Simulation summary

NaV2O5 in Pmmn (started as Pmmn) was studied in DFT-PBE (remark: doubtful: it includes the strain energy of another functional's geometry), where its E − E(Cmcm) equals -19.37 meV/atom. molybdenum trioxide-II was studied in rev-vdW-DF2, where its E − E(Cmcm) equals -17.29 meV/atom. cubic perovskite strontium zirconate was studied in DFT (LDA) (remark: doubtful: it includes the strain energy of another functional's geometry), where its E − E(Cmcm) equals 57.91 meV/atom. silver sulfide (Ag₂S) in P2₁2₁2₁, No. 19 was studied in MACE-MPA-0+D3(BJ) (machine-learned potential), where its E − E(Cmcm) equals 4.69 meV/atom. Within DFT-PBEsol, gold dioxide (AuO₂) in Fd-3m, No. 227 (remark: doubtful: it includes the strain energy of another functional's geometry) is found to have an E − E(Cmcm) of 64.77 meV/atom. Within DFT-PBEsol, tin monosulfide (SnS) in F-43m, No. 216 is found to have an E − E(Cmcm) of 366.5 meV/atom. Within LDA (VWN), rock-salt lead selenide (starting from the halite prototype) (remark: doubtful: it includes the strain energy of another functional's geometry) is found to have an E − E(Cmcm) of -44.98 meV/atom. silicon (Si) in Ia-3, No. 206 was studied in DFT (LDA) (remark: doubtful: it includes the strain energy of another functional's geometry), where its E − E(Cmcm) equals 22.33 meV/atom. rock-salt SnTe in Fm-3m was studied in DFT (LDA) (remark: doubtful: it includes the strain energy of another functional's geometry), where its E − E(Cmcm) equals -43.76 meV/atom. Within r2SCAN+rVV10, zirconium disilicide (ZrSi₂) in Fm-3m, No. 225 (remark: doubtful: it includes the strain energy of another functional's geometry) is found to have an E − E(Cmcm) of 930.3 meV/atom. Within DFT-r2SCAN, wurtzite HgS in P63mc (remark: doubtful: it includes the strain energy of another functional's geometry) is found to have an E − E(Cmcm) of -237.1 meV/atom. cubic germanium monosulfide in Fm-3m, No. 225 was studied in revPBE (remark: doubtful: it includes the strain energy of another functional's geometry), where its E − E(Cmcm) equals -5.55 meV/atom. YSi in Fm-3m was studied in SevenNet-0 (machine-learned potential), where its E − E(Cmcm) equals 436.1 meV/atom. Within DFT-PBEsol, barium cuprate (BaCuO₂) in Pmma, No. 51 (remark: doubtful) is found to have an E − E(Cmcm) of 89.20 meV/atom. Within BLYP, MgTi2O5 in Cmc21 is found to have an E − E(Cmcm) of 23.68 meV/atom. HCrO₂ in Pnma, No. 62 was studied in PBE+U (remark: doubtful: it includes the strain energy of another functional's geometry), where its E − E(Cmcm) equals -17.68 meV/atom. Within DFT-r2SCAN, copper(II) selenide (CuSe) in P6₃/mmc, No. 194 (remark: doubtful: it includes the strain energy of another functional's geometry) is found to have an E − E(Cmcm) of 92.09 meV/atom. AgCl in F-43m was studied in PET-OMat-S (machine-learned potential), where its E − E(Cmcm) equals -57.83 meV/atom. Within DFT-PBE, HfSi2 in P6/mmm (remark: doubtful: it includes the strain energy of another functional's geometry) is found to have an E − E(Cmcm) of 407.1 meV/atom. Within vdW-DF-cx, SrPbO3 in I4/mcm (remark: doubtful: it includes the strain energy of another functional's geometry) is found to have an E − E(Cmcm) of 45.11 meV/atom. scheelite-type barium tungstate was studied in MACE-MPA-0 (machine-learned potential), where its E − E(Cmcm) equals -59.06 meV/atom. Within DFT-PBEsol, cubic LaAlO3 in Pm-3m is found to have an E − E(Cmcm) of -76.81 meV/atom.